First-principles data

| Compound | Symmetry | System | Functional | Result |
|---|---|---|---|---|
| HfGeO₄ | Pmn2₁ | - | GGA-PBEsol | computed band-gap energy 3.9 eV |
| β-Si₃N₄ | P6₃/m | (0001) face, 5.8 Å film | HSE | ionisation energy 7.0 eV |
| ordered Sn₀.₅Ge₀.₅S₂ | - | nanosheet | GGA-PBE | electron affinity χ 5.5 eV |
| TiTaGe₂Si₂ | C2 | - | r²SCAN | D(E) averaged from about 0.4 eV below to about 0.4 eV above E_F 0.292 states/eV per atom |
| BiSb₃SeTe₅ | Cm | - | PBE+D3(BJ) | length of lattice vector a 7.372 Å; unit-cell edge length b 4.256 Å; unit-cell parameter c 19.94 Å |
| Mg3ZnO4 | Pm-3m | - | GGA-PBEsol | formation enthalpy -2.5 eV/atom |
| ordered TlGaSe₁.₅Te₀.₅ | R3m | Sb(Se) defect (site 3 of 3), 8.33% Sb | r2SCAN+D3(BJ) | length of lattice vector a 4.007 Å; unit-cell parameter c 49.48 Å; average bond length at the dopant site (3 nearest neighbors) 2.616 Å; ΔV_atom/V_atom 0.023 % |
| Nb₃AsP₂ | Imm2 | - | AM05 | D(E) averaged from about 0.4 eV below to about 0.4 eV above E_F 0.288 states/eV per atom |
| AgSbSeTe | P3m1 | I(Se) defect, under -2% of biaxial strain in the (0001) plane, 1 in 9 | PET-OMat-S (machine-learned potential) | substitution energy 0.1 eV |
| trigonal LiNbO₃ | - | (112̄0) face, 10.4 Å film | HSE06@PBE | ionisation energy 7.9 eV |
| Hf₂TiSnO₈ | P2 | - | MACE-MPA-0 (machine-learned potential) | G_H 46.65 GPa; Young's modulus (Voigt–Reuss–Hill average) 127.8 GPa; largest normal-mode wavenumber at the simulation cell's Brillouin-zone center 743.6 cm-1; mixing energy relative to HfTiO₄ and HfSnO₄ in the P2/c structure 13.50 meV/atom; isotropic Poisson ratio (VRH) 0.370; longitudinal wave speed c_L in a polycrystal 5.839 km/s |
| Ti₈Mn₄Be₃Os | Pm3̄m | neutral Ti(Mn) defect (site 2 of 2), 32-atom cell | r²SCAN | D(E) averaged from about 0.4 eV below to about 0.4 eV above E_F 0.616 states/eV per atom; spin polarization near the Fermi level -2.10 %; total spin magnetic moment of the cell 5.518 μ_B; largest single-site spin moment (m_max) 1.371 μ_B |